Calculated properties

Crystal & System & Functional & Zero-point correction to the activation barrier (from the adsorbed state) [eV] & Zero-point correction to the transition-state energy (relative to the separated reactants) [eV] & Zero-point correction to the adsorption energy before reaction [eV] & Zero-point correction to the reaction energy (from the separated reactants to the product) [eV] \\
\hline
α-quartz SiO$_2$(0001) with a geminal silanol density of 9.7 nm⁻² & etch step (*O)2SiF2 + H2S(g) → (*O)SiF2(SH) + *OH (H2S breaking the Si-O back bond), simulation box with 1.44 nm² in-plane area & r2SCAN+rVV10 & -0.06 & 0.01 & 0.06 & 0.13 \\
Si(111) with H termination away from the reaction site & reaction SiH4(g) → SiH3* + H* (dissociative adsorption) at two neighbouring top atoms (bare Si and bare Si), slab model with a 1.15 nm² lateral cell & r2SCAN+rVV10 & -0.03 & -0.01 & 0.02 & 0.05 \\